Simulation summary

compound & space group & case & functional & remark & result \\
\hline
HfTiSi2O8 & I-4m2 & - & DFT-HSE06 & - & theoretical bandgap 4.06 eV \\
CdZnSeTe & R3m & +2.4% biaxial strain in the (10-10) plane, other dimensions held & Stillinger-Weber (force field) & without LO-TO splitting & highest phonon wavenumber at q = 0 (without LO–TO splitting) 289 1/cm \\
Co2GeSi & P21 & +3.6% shear strain between [010] and [100] & MACE-MPA-0 (machine-learned potential) & - & strain-induced change in total energy 5.309 meV atom⁻¹; shear stress σ$_{s}$ 4.085 GPa \\
Sc5InN6 & C2/m & - & MACE-MPA-0 (machine-learned potential) & - & lowest zone-centre optic mode frequency (negative when imaginary) 120.8 1/cm \\